DFT results

GaN (gallium nitride), Mg–F defect pair (Mg_Ga–Fᵢ), spin-1/2 center with charge -1, near-Cs symmetry by DD-PBE0 on HSE06 geometries => net spin magnetization summed over all F sites 0.08 electrons, net spin magnetization summed over all Ga sites -0.01 electrons, net spin magnetization summed over all Mg sites 0.00 electrons, net spin magnetization summed over all N sites 0.93 electrons
zircon (ZrSiO₄), F–vacancy defect pair (F_O–V_Zr), charge state 0, total spin 1/2, approximate point group C1 by HSE (remark: this charge is never the stable one) => net spin magnetization summed over all F sites 0.00 electrons, net spin magnetization summed over all O sites 1.01 electrons, net spin magnetization summed over all Si sites -0.01 electrons, net spin magnetization summed over all Zr sites -0.01 electrons